Computed values

- tungsten aluminum carbide W2AlC (Cm): r2SCAN density of electronic states g(E) within roughly 0.4 eV on either side of the Fermi level 0.589 states/eV per atom, max. Γ phonon freq. (computed cell) 713.8 cm^-1
- Fe2Pd7 (Fmmm): HSE06 density of electronic states g(E) within roughly 0.4 eV on either side of the Fermi level 0.351 states/eV per atom, spin polarization near EF -40.69 %, maximum atom-resolved spin moment 3.818 μB